Calculated properties

crystal; symmetry; system; theory; remark; result
Mg2Pd2In3; C2/m; (100) surface, 9.1 Å film; optB88-vdW; doubtful: it includes the strain energy of another functional's geometry; surface energy σ 0.97 J/m2
TiVO4(001) surface; C2/m; 12.3 Å slab; AM05; -; total magnetic moment per atom 0.16 Bohr magnetons per atom
IrB3; P-6m2; (11-20) surface, 4.4 Å film; HSE06; doubtful: it includes the strain energy of another functional's geometry; surface energy σ 2.15 J/m2
Ta6RhPt5; Immm; neutral antisite rhodium on the tantalum sublattice (Rh_Ta) (next to 6 Pt, 2 Rh and 4 Ta), 36-atom supercell, elemental reference states; PET-OMAD-S (machine-learned potential); -; defect formation energy 0.13 eV
Pt4CuAl7; R3m; neutral antisite copper on the aluminum sublattice (Cu_Al) (site 1 of 7), 48-atom supercell, elemental reference states; BEEF-vdW; doubtful: it includes the strain energy of another functional's geometry; defect formation energy 1.23 eV
MgPb4Se5; C2/m; -; rev-vdW-DF2; -; electron effective mass m* 0.20 m₀
Pd2AuCu2; -; (001) film, about 9 Å thick ({110} on the underlying tetragonal axes), with Ni for the outermost Pd; PBEsol; -; "density of states within about 0.2 eV of the Fermi energy 1.288 states/eV per atom; spin polarization near the Fermi level -52.01 %; largest single-site spin moment (m_max) 0.291 Bohr magnetons"
B2 GdAl(110) surface; Pm-3m; 7.6 Å slab; r²SCAN; -; surface energy σ 1.04 J/m2
TaWCr2; P4/mmm; hafnium on the tantalum site (Hf_Ta), x_Hf = 12.5%; PBEsol; -; density of states within about 0.4 eV of the Fermi energy 0.653 states/eV per atom
IrIn3(010) surface; Cmcm; 9.6 Å slab; r2SCAN+D3(BJ)-ATM; -; density of states within about 0.2 eV of the Fermi energy 0.454 states/eV per atom
Sc2O(11-20) surface; P-3m1; 6.4 Å slab; r²SCAN; -; work function φ 3.23 eV
pyrite-type iron(II) fluoride; -; copper on the iron site (Cu_Fe), sublattice concentration 1/16; r²SCAN; -; "total spin magnetic moment of the cell 61 Bohr magnetons; largest single-site spin moment (m_max) 3.642 Bohr magnetons"